DFT results

crystal  symmetry  theory  remark  result
Ca₄AsSeSCl  I4̄m2, No. 119  mTASK  doubtful  hole effective mass mh* harmonically averaged over directions 0.705 mₑ
YBO₂S  Cmc2₁, No. 36  DFT (PBEsol)  doubtful  hole effective mass mh* harmonically averaged over directions 0.610 mₑ
NiIrSrBaO₆  F4̄3m, No. 216  TPSS  -  hole effective mass mh* harmonically averaged over directions 1.865 mₑ; highest spin moment of any atom 1.699 Bohr magnetons
MgCdZnTe3  Imm2  r2SCAN meta-GGA  -  hole effective mass mh* harmonically averaged over directions 0.314 mₑ